Calculated properties

- Ga4Te2SeS [Pm]: LDA (remark: doubtful: it includes the strain energy of another functional's geometry) formation energy -0.43 eV per atom
- BaFeGe [Pnma, orthorhombic]: PBE formation energy -0.24 eV per atom
- ScSn$_{2}$TaO$_{6}$ [Pmm2, orthorhombic]: PBE CBM effective mass 0.37 m_e
- ordered Zr$_{0.5}$Ti$_{0.5}$Si [Pmn2$_{1}$, orthorhombic], -1% axial strain in the [001] direction: PBEsol longest Zr–neighbour distance in the first coordination sphere 2.913 Å, mean transverse normal strain 0.228 %
- α-SnCN$_{2}$H$_{5}$I$_{3}$ [Amm2, orthorhombic]: PET-OMat-S (machine-learned potential) formation energy -0.43 eV per atom
- BaCo2As2 [I4/mmm], +4.5% biaxial strain in the (001) plane: PBEsol DOS near E$_{F}$ (about ±0.2 eV) 0.688 states/eV per atom, spin polarisation in the vicinity of the Fermi level 24.45 %, maximum local spin moment 0.535 Bohr magnetons, strain-induced change in total energy 9.747 meV atom⁻¹, average in-plane stress (tensile positive) 2.487 GPa
- SmNiFeSn2 [I-4m2]: r²SCAN calculated E$_{gap}$ 0.00 eV
- ordered Ge$_{0.5}$Si$_{0.5}$O$_{2}$ [Cmmm, orthorhombic], +1.6% axial strain along [100] at fixed cross-section: revPBE+D3(BJ) orientationally averaged effective hole mass (harmonic average) 1.333 m_e, strain-induced change in total energy 3.576 meV atom⁻¹, uniaxial normal stress (compression negative) 8.283 GPa
- ZrCr$_{3}$N$_{4}$ [Cmmm, orthorhombic]: PBE (remark: doubtful) DOS near E$_{F}$ (about ±0.2 eV) 0.383 states/eV per atom, spin polarisation in the vicinity of the Fermi level 29.14 %
- Na$_{4}$ReN$_{2}$S [P4/mmm, tetragonal]: r²SCAN DOS near E$_{F}$ (about ±0.2 eV) 0.175 states/eV per atom
- IrIn$_{2}$ [Fddd, orthorhombic], (010) in-plane biaxial strain of +1.6%: PBE longest Ir–neighbour distance in the first coordination sphere 2.892 Å, out-of-plane strain normal to (010) -1.453 %
- Ru$_{2}$CuNi [P2/m, monoclinic], under 5 GPa: r²SCAN DOS near E$_{F}$ (about ±0.2 eV) 1.189 states/eV per atom, mean Fermi velocity ⟨v$_{F}$⟩ 3.576 10⁵ m/s
- TiSn$_{3}$S$_{7}$Se [P3m1, trigonal], -2.4% axial strain in the [1$\bar{1}$00] direction: PET-OMat-S+D3(BJ) (machine-learned potential) mean atomic volume 21.9 Å³/atom
- D022 NbAl$_{3}$ [I4/mmm, tetragonal], under 6 GPa: PBE unit cell dimension a 3.799 Å, unit-cell parameter c 8.502 Å, crystallographic density D$_{x}$ 4.706 g/cm³, avg. NN distance r$_{NN}$ 2.686 Å, distance from aluminum to the closest atom in its first coordination shell 2.686 Å, longest Al–neighbour distance in the first coordination sphere 2.851 Å; vs experiment: NbAl3 (DO22, I4/mmm) at ambient pressure: density 4.5 g/cm³ (approximate); NbAl3 (D0_22, I4/mmm) at ambient pressure: a = 3.841, c = 8.609 Å
- CrMn$_{3}$O$_{8}$ [C2/m, monoclinic]: r²SCAN DOS near E$_{F}$ (about ±0.4 eV) 0.175 states/eV per atom, spin polarisation in the vicinity of the Fermi level -86.90 %, maximum local spin moment 2.748 Bohr magnetons
- Li8Ca3Co4 [Fm-3m]: PBE maximum local spin moment 1.500 Bohr magnetons
- In2GaAlAs4 [Pm], +2% biaxial strain in the (001) plane, other dimensions held: PBE strain-induced change in total energy 8.009 meV atom⁻¹, average in-plane stress (tensile positive) 2.463 GPa
- ordered Mg$_{0.5}$Cd$_{0.25}$Zn$_{0.25}$O [Pm, monoclinic], (001) in-plane biaxial strain of +0.8%: PBE CBM effective mass 0.24 m_e
- CuAu-ordered Ga$_{0.5}$Al$_{0.5}$As [P$\bar{4}$m2, tetragonal], +3% axial strain in the [100] direction: GW (G0W0@PBE) calculated minimum vertical band gap 1.735 eV
- NaNF$_{6}$ [Fm$\bar{3}$m, cubic]: PBEsol (remark: doubtful) mean atomic volume 14.4 Å³/atom
- NiAs-type MgSe: GW (G0W0@PBEsol) calculated minimum vertical band gap 3.632 eV; vs experiment: MgSe (zinc blende, F-43m): band gap 4.05 eV (300 K)
- Ca$_{3}$ZrCAs$_{2}$ [P$\bar{6}$m2, hexagonal]: PBE crystallographic density D$_{x}$ 3.605 g/cm³, avg. NN distance r$_{NN}$ 2.639 Å, unit cell dimension a 4.195 Å, unit-cell parameter c 11.28 Å, Zr-site bond length averaged over the 3 nearest neighbours 2.422 Å
- Ge5Se2Te3 [R-3m], at 0.5 GPa: r²SCAN volumetric change -0.844 %
- In2GaAl2P5 [Cm], -3% biaxial strain in the (001) plane: PBE unit cell dimension a 12.91 Å, b 3.893 Å, unit-cell parameter c 9.898 Å, crystallographic density D$_{x}$ 3.819 g/cm³, avg. NN distance r$_{NN}$ 2.391 Å, distance from aluminum to the closest atom in its first coordination shell 2.340 Å